First-principles data

LiScPb2O6 (R3), +1.6% uniaxial strain along [11-20], other dimensions held by GGA-PBEsol → frequency of the lowest Γ-point optical mode (negative values denote imaginary frequencies) 116.3 cm⁻¹